DFT results

Task: estimate the r2SCAN+rVV10 result for GaP3N6 (space group P1, No. 1).
Answer: formation energy -0.56 eV/atom

Task: estimate the DFT-r2SCAN result for Nb3In (space group Pm-3n).
Answer: formation energy -0.05 eV/atom

Q: What does r2SCAN+U give for Cu2ZnMn(AsO4)2 (space group P2_1/m, No. 11)?
A: The formation energy is -1.38 eV/atom.

Q: What does DFT-HSE06 give for BiMnSiO5 (space group C2/c, No. 15)?
A: The formation energy is -2.05 eV/atom.

Task: estimate the DFT-r2SCAN result for TiNbSn2 (space group P63/mmc).
Answer: formation energy 0.02 eV/atom

Q: What does DFT-r2SCAN give for the scandium gallium nitride Sc2GaN3 (space group Imm2, No. 44)?
A: The formation energy is -1.54 eV/atom.

Q: What does r2SCAN+rVV10 give for the cobalt aluminum selenide CoAl2Se4 (space group Fd-3m, No. 227)?
A: The formation energy is -0.78 eV/atom.

Task: estimate the DFT-r2SCAN result for GeMoO4 (space group C2/m).
Answer: formation energy -1.94 eV/atom

Task: estimate the DFT-r2SCAN result for the iridium oxide Ir3O5 (space group Pm, No. 6).
Answer: formation energy -0.83 eV/atom

Q: What does r2SCAN+rVV10 give for Ag2RhSiSe5 (space group C2/m, No. 12)?
A: The formation energy is -0.35 eV/atom.

Task: estimate the DFT-r2SCAN result for LiAlB4C4 (space group C2/m, No. 12).
Answer: formation energy -0.17 eV/atom

Q: What does r2SCAN+U give for BaNi2TiO6 (space group I4/mcm)?
A: The formation energy is -1.91 eV/atom.

Task: estimate the DFT-r2SCAN result for the nickel molybdenum nitride Ni3Mo8N12 (space group R-3, No. 148).
Answer: formation energy -0.46 eV/atom

Q: What does DFT-r2SCAN give for Co2Sn2Ge (space group P-3m1)?
A: The formation energy is 0.03 eV/atom.

Q: What does r2SCAN+rVV10 give for NiHf2GeTe5 (space group R-3m, No. 166)?
A: The formation energy is -0.67 eV/atom.

Task: estimate the DFT-r2SCAN result for the iron cobalt boride Fe4CoB3 (space group Cmcm, No. 63).
Answer: formation energy -0.22 eV/atom

Q: What does DFT-r2SCAN give for BaCu3PSe5 (space group P1, No. 1)?
A: The formation energy is -0.64 eV/atom.

Task: estimate the r2SCAN+rVV10 result for TlPb3Se3I (space group Pm-3m, No. 221).
Answer: formation energy -0.44 eV/atom

Task: estimate the DFT-r2SCAN result for the ruthenium copper silicide Ru2Cu4Si (space group Cm, No. 8).
Answer: formation energy -0.14 eV/atom

Q: What does r2SCANh give for the magnesium nickel hydride MgNi2H3 (space group Cmce, No. 64)?
A: The formation energy is -0.22 eV/atom.

Q: What does r2SCAN+U give for epidote (Ca2FeAl2Si3O12(OH))?
A: The formation energy is -3.02 eV/atom.
In experiments on it, the formation enthalpy is -6458.4 kJ/mol (epidote, 298 K, derived from phase equilibrium experiments).

Q: What does r2SCAN+rVV10 give for the aluminum tin nitride AlSnN (space group P3m1, No. 156)?
A: The formation energy is -0.96 eV/atom.

Q: What does DFT-r2SCAN give for CaAlO2 (space group P1)?
A: The formation energy is -2.96 eV/atom.

Q: What does DFT-r2SCAN give for GeTaO4 (space group P2_1/m, No. 11)?
A: The formation energy is -2.40 eV/atom.